DFT results

[r2SCAN] tetragonal Sr2Pt4Si3 (strontium platinum silicide) in I-4m2: elastic modulus c11 = 163 GPa, elastic modulus c12 = 79.5 GPa, elastic modulus c13 = 99.0 GPa, elastic modulus c33 = 186 GPa, elastic modulus c44 = 50.5 GPa, elastic modulus c66 = 23.7 GPa
[r2SCAN+rVV10] triclinic C28H20Fe2N4O20Sr in P-1: elastic modulus c45 = 4.2 GPa, elastic modulus c46 = -0.5 GPa, elastic modulus c56 = 0.5 GPa
[r2SCAN] rhombohedral Sr-Mg-Ag-Ga compound SrMgAg4Ga2 in R-3m: elastic modulus c11 = 111 GPa, elastic modulus c12 = 56.1 GPa, elastic modulus c13 = 39.9 GPa, elastic modulus c33 = 61.9 GPa, elastic modulus c44 = 19.2 GPa, elastic modulus c14 = -14.5 GPa
[r2SCAN] monoclinic Ca-Rh-Ga compound Ca2Rh2Ga3 in C2/m: elastic modulus c46 = 3.7 GPa